κ-AlCo3C by MACE-MPA-0 (machine-learned potential) → polycrystalline shear modulus in the Voigt-Reuss-Hill approximation 99.81 GPa, Young's modulus (Voigt–Reuss–Hill average) 259.6 GPa, elastic constant C11 419.0 GPa, elastic constant C12 116.0 GPa, elastic constant C44 75.03 GPa, Poisson's ratio (Voigt–Reuss–Hill average) 0.301
RuCoAl2 (Fm-3m) by DFT-PBEsol → mean carrier speed at the Fermi energy 4.582 10⁵ m/s
bcc elemental antimony by DFT (LDA) → density of states within about 0.2 eV of the Fermi energy 0.629 states/eV per atom, mean carrier speed at the Fermi energy 13.98 10⁵ m/s, polycrystalline shear modulus in the Voigt-Reuss-Hill approximation 23.29 GPa, Young's modulus (Voigt–Reuss–Hill average) 62.85 GPa, Poisson's ratio (Voigt–Reuss–Hill average) 0.349, longitudinal wave velocity of the polycrystalline aggregate 3.595 km s⁻¹; vs experimental value: Sb (A7, R-3m): shear modulus 20.7 GPa; Sb (rhombohedral, R-3m): Young's modulus 78 GPa, Poisson's ratio 0.33 (polycrystal, derived from measured elastic moduli); Sb (α-As type, R-3m): longitudinal speed of sound 3140 m/s, or 3.14 km/s
Lu3PbS4 (Pm-3m) by DFT-PBE → formation energy per atom -1.35 eV per atom